At the PBEsol+DMFT level, monoclinic CoAgNi6 [P2/m] shows a theoretical band-gap energy of 0.00 eV.

According to PET-MAD-S 1.6+D3(BJ) (machine-learned potential), tetragonal SrLiTeF [P4/nmm] has a lowest zone-centre optic mode frequency (negative when imaginary) of 77.05 cm⁻¹.

According to r2SCAN+D3(BJ), triclinic C6H10BrNO2 [P-1] has an average electron effective mass of 3.73 m_0.

According to evGW0@r2SCAN, monoclinic La3AgO6 [P2/m] (using the La3CuO6 cell parameters) has a theoretical band-gap energy of 3.00 eV.